Calculated properties

Q: What does MS-PBEl give for tetragonal LaTiAu₂Ga (I-4m2)?
A: The theoretical band-gap energy is 0.00 eV.

Q: What does LDA (VWN) give for half-Heusler HfPtGe (F-43m) (at 5 GPa)?
A: The theoretical band-gap energy is 1.21 eV.

Q: What does evGW0@r2SCAN give for rhombohedral ordered In₀.₅Al₀.₅N (R3m) (+3% biaxial strain in the (10-10) plane)?
A: The theoretical band-gap energy is 1.55 eV.
Measurements on In0.5Al0.5N (alloy, wurtzite, P63mc) find an optical gap of 2.56 eV (film, sputtered on sapphire, degenerate n-type 10^20-10^21 cm-3, Burstein-Moss shifted).

Task: estimate the hybrid DFT (HSE06) result for orthorhombic ZnAsP (I2₁2₁2₁).
Answer: theoretical band-gap energy 1.24 eV

Q: What does hybrid DFT (HSE06) give for cubic HfNi₃ (Pm-3m)?
A: The theoretical band-gap energy is 0.00 eV.

Q: What does DFT-PBEsol give for tetragonal GeSi₂ (I4₁/amd) (at 1.5 GPa)?
A: The theoretical band-gap energy is 0.33 eV.

Task: estimate the optPBE-vdW result for tetragonal VRhZn (P4/nmm).
Answer: theoretical band-gap energy 0.00 eV

Q: What does HISS+SOC give for Au3AgCu2 (P4/mmm) (remark: doubtful: it relaxed to a cell whose proportions differ from the given one's by over 8%)?
A: The theoretical band-gap energy is 0.00 eV.

Task: estimate the HISS result for tetragonal AgZr₃ (I4/mmm).
Answer: theoretical band-gap energy 0.00 eV

Task: estimate the hybrid DFT (HSE06) result for monoclinic K₂HgSiS₂Se₂ (C2).
Answer: theoretical band-gap energy 1.97 eV

Q: What does RS-DDH give for Rb2In2As2O (C2/m)?
A: The theoretical band-gap energy is 1.66 eV.

Q: What does hybrid DFT (HSE06) give for hexagonal HfCuGa (P-6m2) (on the lattice of HfAuGa) (remark: doubtful: it relaxed to a cell whose proportions differ from the given one's by over 8%)?
A: The theoretical band-gap energy is 0.00 eV.

Task: estimate the hybrid DFT (HSE06) result for tetragonal Ti₂Rh (I4/mmm) (-1% biaxial strain in the (100) plane).
Answer: theoretical band-gap energy 0.00 eV
In experiments on unstrained Ti2Rh (phase not stated), the band gap is 0 eV (a metal, no gap).

Task: estimate the DFT (r2SCAN) result for P (R-3m).
Answer: theoretical band-gap energy 2.54 eV
As measured, P (A17, Cmce) has a band gap of 0.3 eV.

Task: estimate the hybrid DFT (HSE06) result for tetragonal ScRhPt₂ (P4/mmm) (on the lattice of ScRhAu2).
Answer: theoretical band-gap energy 0.00 eV

Q: What does GW (G0W0@HSE06) give for Al2In2P2AsSb (P1)?
A: The theoretical band-gap energy is 1.73 eV.

Task: estimate the HISS result for monoclinic TiTaAl₂ (P2/m).
Answer: theoretical band-gap energy 0.00 eV

Task: estimate the MVS result for orthorhombic CN₂OS₂ (P2₁2₁2₁) (at 1 GPa).
Answer: theoretical band-gap energy 2.53 eV

Task: estimate the LAK result for trigonal ScAlWO₆ (P312).
Answer: theoretical band-gap energy 3.46 eV

Q: What does HSE12 give for orthorhombic LaYNi₈Ge₂ (Immm)?
A: The theoretical band-gap energy is 0.00 eV.

Q: What does hybrid DFT (HSE06) give for trigonal Be₃Cd₃S₅Se (P3m1)?
A: The theoretical band-gap energy is 2.40 eV.

Q: What does hybrid DFT (HSE06) give for monoclinic K₂SbBr₅ (C2)?
A: The theoretical band-gap energy is 2.51 eV.

Q: What does r2SCAN+SOC give for ZrMoSi2 (P21/m) (on the lattice of ZrTiSi2)?
A: The theoretical band-gap energy is 0.00 eV.

Task: estimate the r2SCAN+rVV10 result for Sc2Pt2Ni2ZnIn (P-4m2).
Answer: theoretical band-gap energy 0.00 eV